{"compound": "diamond cubic Si", "space_group": "Fd-3m", "system": "interstitial C next to interstitial N, charge 0, spin 1/2, about Cs symmetry, nucleus: Si with 4 Si at 2.33 to 2.36 Å, 3.15 Å from the atom with the most spin, mean of 2 alike", "method": "DD-PBE0 on HSE06 geometries", "remark": "the isotropic part lacks core polarization", "²⁹Si isotropic hyperfine coupling constant [MHz]": -31.9, "anisotropic ²⁹Si hyperfine constant b (A∥ = a + 2b) [MHz]": -4.60}
{"compound": "4H-SiC", "space_group": "P63mc", "system": "Ni on Si's site, 4H polytype, charge -2, spin 1, on the hexagonal site of Si, about C3v symmetry, nucleus: Si with 4 C at 1.81 to 1.91 Å, 3.05 Å from the atom with the most spin, mean of 3 alike", "method": "PBEsol on HSE06 geometries", "remark": "the isotropic part lacks core polarization", "²⁹Si isotropic hyperfine coupling constant [MHz]": -8.11, "anisotropic ²⁹Si hyperfine constant b (A∥ = a + 2b) [MHz]": -0.81}
{"compound": "beta-silicon nitride", "space_group": "No. 176", "system": "phosphorus–phosphorus defect pair (P_Si–P_Si), charge +1, spin 1/2, about C1 symmetry, nucleus: Si with 4 N at 1.72 to 1.76 Å, 3.02 Å from the atom with the most spin", "method": "r2SCAN on HSE06 geometries", "remark": "this charge is never the stable one; the isotropic part lacks core polarization", "²⁹Si isotropic hyperfine coupling constant [MHz]": -24.4, "anisotropic ²⁹Si hyperfine constant b (A∥ = a + 2b) [MHz]": -1.49}